Simulation summary

When the band of the O-H stretch of weakly hydrogen-bonded OH bonded to B (one mode per cell) at the reacting site before the step B-O-H* + Hf(NMe2)4 → B-O-Hf(NMe2)3* + HNMe2 (earlier: BCl3 binds at O-H and loses Cl as HCl, then H2O replaces the grafted group's Cl with OH, releasing HCl (twice)) on Q³ α-cristobalite SiO2(101) surface (4.9 SiOH nm⁻²) (simulation cell of 1.6 nm²) is calculated with DFT (PBEsol), the mean length of the stretching bonds is 0.980 Å.